DFT results

hexagonal Pb3Zr5 in #193, at the r2SCAN equilibrium geometry / r2SCAN + Boltzmann transport with a constant mean free path (remark: this method missed its lab check; a component's sign depends on the scattering that is assumed; the bands' parts of the mean Hall coefficient nearly cancel, so unequal scattering could change even its sign) / ordinary weak-field Hall coefficient at 295 K (negative if electron-like) (field along a): -2.82 ×10⁻¹⁰ m³/C / ordinary weak-field Hall coefficient at 295 K (negative if electron-like) (field along c): 7.95 ×10⁻¹⁰ m³/C / ordinary weak-field Hall coefficient at 295 K (negative if electron-like) (averaged over directions): 0.767 ×10⁻¹⁰ m³/C
P42/nmc-phase ZrO2 whose cation sites are 3.12% Mg and whose O sites are 1.56% vacant, the vacancies compensating the dopant, coherent with the (111) plane of the polar phase at +2% biaxial strain, in its own most stable orientation, one SQS supercell (Zr31MgO63) / LDA (remark: not checked against measurements; the tetragonal cell is distorted, and is tetragonal only on average) / calculated band gap (counting any defect levels): 3.9 eV
amorphous GaZnO_x (Ga/Zn = 1/1), Zn atom (neighbours O at 1.93, 1.94 and 1.97 Å; nearest metal Ga at 3.09 Å; 1.9 Å from the defect) at an O vacancy (charge +1; the missing O was bonded to 2 Ga and 1 Zn; nearest metals Ga at 1.9 Å, Zn at 1.9 Å, Ga at 2.5 Å, Zn at 3.0 Å and Ga at 3.4 Å) / r2SCAN (remark: a learned potential made the glass; this form is never the stable one in HSE06) / net s spin on the atom (in its PAW sphere): 0.023 electrons / net p spin on the atom (in its PAW sphere): 0.034 electrons / net d spin on the atom (in its PAW sphere): 0.011 electrons
dissociation of adsorbed CH2NCH2 into adsorbed CH2NCH and H on Ir(111) / optB88-vdW//rev-vdW-DF2 (remark: not checked against measurements) / reaction energy (each species adsorbed separately): -0.24 eV
wurtzite GaN(0001) capacitor with short-circuited Ni(111) electrodes, t_FE = 8 cation layers, Ni (FCC) strained to match the FE, single domain, abrupt metal/FE interfaces / r2SCAN+rVV10 (remark: this method missed its lab check; includes any change in the interface's bonding) / change in the electron barrier on polarization switching (pointing away from the electrode minus toward it): -0.53 eV / change in the electron barrier on polarization switching (pointing away from the electrode minus toward it, scaled to a thick film): -0.52 eV / effective screening length: -0.017 Å
β-Si3N4(10-10) with 4.5 × 10¹⁴ NH2/cm² and 4.5 × 10¹⁴ NH/cm², etch step (*N)3Si(NH2) + HF(g) + HF(g) → (*N)2SiF(NH2) + *NH + HF(g) (HF breaking the Si-N back bond, with a second HF as the proton's relay), in-plane cell area of 1.32 nm² / HSE06-D3(BJ)//r2SCAN+rVV10 (remark: r2SCAN+rVV10 missed its lab check on barriers; a higher saddle may lie on the way; a lower path may exist; the saddle covers only a later part of the step; the saddle covers only part of the step) / reverse barrier (from the adsorbed products): 1.47 eV
amorphous In-Ga-Zn-O (In:Ga:Zn = 2:1:3), Ga atom (bonded to 4 O at 1.83 to 1.87 Å), sample 2, generated by quenching, no defect introduced / r2SCAN (remark: such values missed their lab check; a learned potential made the glass) / quadrupole coupling C_Q of ⁷¹Ga: -8.4 MHz / field-gradient asymmetry η: 0.75
H2O2 adsorbed on a bare NiAl(110) slab, coverage 1.08 per nm², reacted: split into 2 × OH (on Al and Ni), 1 O-O bond opened / vdW-DF2 (remark: the same calculation in r2SCAN+rVV10 missed its lab check; other products may be lower) / reactive adsorption energy from the gas (negative if exothermic): -5.06 eV
the gas-phase ion-pair formation e⁻ + MoCl5(NHtBu) → MoCl4(NHtBu)⁺ + Cl⁻ + e⁻ / r2SCAN-D4//ωB97X-D3(BJ) (remark: not checked against measurements; the neutral has a lower form) / thermochemical threshold energy at 0 K: 6.10 eV
amorphous SiO2 with 4.1 OH per nm², reaction [CH3O3S]* + MoO2Cl2 → Cl* + [CH3O3S]MoO2Cl at a full inhibitor layer of methanesulfonic acid (bound by MeSO3H + OH* → CH3SO3* + H2O; 3.4 per nm²), 1.45 nm² cell / r2SCAN+rVV10 (remark: an unconfirmed saddle; one patch of a glass that a learned potential made; the slab has a lower form) / Bader charge of the reacting Si atom at the transition state: 3.26 e / Bader charge of the reacting O atom at the transition state: -1.39 e / Bader charge of the reacting Mo atom at the transition state: 2.55 e / Bader charge of the reacting Cl atom at the transition state: -0.68 e
Si(100)-(2×1), with one H on each dimer atom, band of the skeletal bend at CH bonded to two C and Ru (mixed with the antisymmetric Ru-C stretch of CH bonded to two C and Ru; 2 modes per cell) at the reacting site after the step Si-H* + RuCp2 → Si-Ru(C5H5)* + CpH, 1.2 nm² cell / r2SCAN+rVV10 (remark: the product may have lower forms) / harmonic wavenumber of the band's lowest mode: 585 cm-1 / harmonic wavenumber of the band's highest mode: 590 cm-1
the Σ75 (7-51)[11-2] symmetric tilt grain boundary in rock-salt TiN / r2SCAN (remark: not checked against measurements) / grain boundary energy: 2.357 J/m² / excess volume per area: 0.48 Å
HfO2:Sn (Pca2₁, Sn on 3.12% of cation sites), at zero stress, one Hf31SnO64 SQS realization, spatially uniform switching, roles of polar and spacer layers exchanged / HSE06 on r2SCAN+rVV10 geometries / calculated band gap (at the transition state): 6.2 eV
pristine Mo(110), C atom (bonded to O and W; one of 3 alike) of intact adsorbed W(CO)6, coverage = 0.89/nm2 / r2SCAN+rVV10 (remark: partly dissociated, with a bond stretched by over 18%) / bond length C-O: 1.14 Å / bond length C-W: 2.01 Å / height above the adsorbate-free surface's top heavy atom: 3.6 Å
MoN(CO)2* dissociation to Mo(CO)2* and N* on β-Mo2N(001) (Mo/N termination) / optB88-vdW//rev-vdW-DF2 (remark: this method puts whole depositions too far uphill; the surface itself rearranges) / reaction energy (each species adsorbed separately): -0.43 eV
4H-silicon carbide, Ti on the C site, 4H crystal, +2 charged defect, Ti relaxes away from the C h-site, interstitial-like with an adjacent vacancy, no scattering by free electrons or holes, direction-averaged / PBEsol (partly with r2SCAN force constants) + T-matrix and Boltzmann transport (remark: the same calculation in r2SCAN missed its lab check on dopants that give free carriers; the defect's scattering is probably a little low; rough, as it's largely extrapolated to long waves; from a small supercell, whose images affect the defect strongly) / lattice thermal conductivity at 300 K (1e21 defects/cm³): 57.3 W/(m K)
TiBr4 + BCl3 → TiBr3Cl + BBrCl2 (gas-phase ligand exchange) / ωB97X-D3(BJ) / Ti-Br distance (reacting bond in the first reactant): 2.30 Å / Ti-Br Mayer bond order (reacting bond in the first reactant): 1.24 / Hirshfeld charge on the Ti in the first reactant: 0.30 e / B-Cl distance (reacting bond in the second reactant): 1.74 Å / B-Cl Mayer bond order (reacting bond in the second reactant): 1.33 / Hirshfeld charge on the B in the second reactant: 0.16 e
substitutional Cu on the Al sublattice at the (211) twin boundary in θ-CuAl2, one antisite per 0.74 nm² of boundary area / PBEsol (remark: not checked against measurements) / segregation energy from a substitutional site in bulk CuAl2 (negative if bound) (most stable site): -0.46 eV
monoclinic HfO2 in P21/c, Os on Hf's site, net spin 1 μB at charge -1 and 0 μB at charge -2 / HISS (remark: such barriers missed their lab check, and real ones can be far lower) / classical capture barrier from the configuration-coordinate curves (electron capture at charge -1): 0.01 eV / Marcus capture barrier (electron capture at charge -1): 0.00 eV
H interstitial in amorphous In-Zn-O (In:Zn = 5:1), 174-atom model no. 7, E_F = E_CBM, chemical potential from ½H2 / HSE06 (relaxed in HSE06) (remark: a learned potential made the glass; not checked against measurements) / formation energy at the most stable site (charge +1): -1.56 eV / formation energy at the most stable site (charge -1, counting only the hydride at -1): 0.94 eV / formation energy at the most stable site (charge -1, as a hydroxyl beside two trapped electrons): 0.68 eV
cubic copper in #225, cleavage fracture on a (111) plane decorated with Cr_Cu substitutional defects, 4.52 Cr atoms/nm² (1 per 4 primitive surface cells), charge-neutral supercell, cleaved between atomic layers 2.06 Å apart / PBEsol on rescaled r2SCAN geometries (remark: not checked against measurements) / relaxed work of separation (both faces together): 3.35 J/m²
an isolated pair of neutral Cu and W atoms, lowest electronic state found, relative to the separate atoms / scalar-relativistic MP2 (remark: not checked against measurements; lacks spin-orbit coupling, which matters here; less sure, as one determinant describes the pair poorly) / interaction energy (1 Å apart): 144.8 eV / interaction energy (1.8 Å apart): 1.903 eV
α-gallium(III) nitride, Si on the Ga site paired with a Ga vacancy, charge +1, spin 3/2, about C1 symmetry, nucleus: Ga with 4 N at 1.93 to 1.94 Å, 1.93 Å from the atom with the most spin / DD-PBE0 on HSE06 geometries (remark: a state with opposed spins is lower; the ground state is unsure) / quadrupole coupling eQVzz/h of ⁶⁹Ga: 10.0 MHz / net spin on the atom (in its Voronoi cell): -0.003 electrons
low-density a-InGaZnO4 model with ρ = 5.24 g·cm⁻³, Zn atom (neighbours O at 1.97, 2.00 and 2.04 Å; H at 1.63 Å; nearest metal Zn at 2.67 Å; 1.63 Å from the defect) at an O vacancy holding two H (charge +2; as one H on metal and a hydroxyl; the missing O was bonded to 2 In and 2 Zn; nearest metals Zn at 1.9 Å, Zn at 2.0 Å, In at 2.3 Å, In at 2.7 Å and Ga at 3.5 Å) / r2SCAN (remark: not checked against measurements; a learned potential made the glass; without the cell's charged background, about 0.2 eV higher per unit of positive charge; with the core hole its sign may differ) / initial-state Zn 1s binding-energy shift (relative to its element's mean in the defect-free film): 0.99 eV / initial-state Zn 1s binding-energy shift (relative to the same atom without the defect): 1.34 eV